r2SCAN+U run on orthorhombic AlGeMnO5 (space group Pnnm) finished: linear pressure coefficient of E_g = -29.0 meV/GPa, calculated dE_g/d ln V = 3.57 eV, calculated derivative of the smallest direct gap with respect to ln V = 3.57 eV, logarithmic volume derivative of the magnetic moment = 0.11, B = 123 GPa
DFT (r2SCAN) run on cubic ThTl3 (space group Pm-3m) (remark: metallic, and in good metals electrons carry most of the heat) finished: Pugh's ratio B/G = 2.51, compressional wave velocity = 2.83 km/s, transverse acoustic velocity = 1.44 km/s, average sound velocity = 1.62 km/s, Debye temperature T_D = 159 K, minimum lattice thermal conductivity κ_min = 0.35 W m⁻¹ K⁻¹